{"compound": "Pb2O(SO4)", "space_group": "C2/m, #12", "method": "HSE06 hybrid DFT", "calculated min. direct gap [eV]": 4.55, "ρ [g/cm³]": 6.77, "decomposition energy ΔEd (compound minus competing phases) [meV/atom]": -16, "experiment": "density 6.92 g/cm³ (298 K)"}